| formula | symmetry | case | method | remark | result |
|---|---|---|---|---|---|
| ZnAu2Br3Cl | Ima2 | - | r²SCAN+rVV10 | - | formation energy per atom -0.48 eV per atom |
| LiPtBe2 | F-43m | - | r2SCAN meta-GGA | - | D_calc 8.69 g cm⁻³; crystal binding energy relative to isolated atoms 4.07 eV per atom; Fermi-level density of states 0.272 per eV per atom |
| BaIn4 | I4/mmm | - | r²SCAN+rVV10 | - | D_calc 6.68 g cm⁻³; decomposition energy (negative if stable) -52 meV per atom; crystal binding energy relative to isolated atoms 3.08 eV per atom; Fermi-level density of states 0.19 per eV per atom |
| NaLaMgWO6 | P21 | - | HSE06 hybrid DFT | - | computed E_g^dir 4.84 eV |
| HgI4 | C2/c | no spin | r²SCAN+rVV10 | - | D_calc 5.61 g cm⁻³; crystal binding energy relative to isolated atoms 1.44 eV per atom; Fermi-level density of states 0.18 per eV per atom |
| Nb2MoAl | P42/mmc | - | PBEsol with the coupling to phonons | - | Sommerfeld constant γ 29.06 mJ/(mol K²) |
| LiMgRh3Zn | P-6 | - | phonons alone in PBEsol, at 300 K | - | electronic mean free path ℓ at T = 300 K 12.5 nm |
| Sr3InN | Pm-3m | - | r2SCAN meta-GGA | - | largest local moment 0.50 Bohr magnetons; saturation magnetisation μ_0M_s 0.00 T; absolute value of the spin polarization at E_F 0.0 %; ferromagnetic stabilization energy relative to the lowest competing magnetic order -49.9 meV per magnetic atom |
| thallium fluoride-I | P4/nmm | - | HSE06 hybrid DFT | - | computed bandgap 2.46 eV |
| MnAs2 | Pnnm | - | DFT (PBE) | - | computed bandgap 0.00 eV |
| sodium thioarsenate (Na3AsS4) | P-421c | - | r2SCAN meta-GGA | without LO-TO splitting | highest optical phonon frequency at Γ 422 cm^-1 |
| HgZn3Ge2S8 | C2 | - | an independent-particle absorption spectrum (r²SCAN, shifted to HSE06's gap) | - | Δn(589 nm) 0.030; optical constant n at 589 nm 2.50; computed absorption onset relative to the band gap 0.04 eV |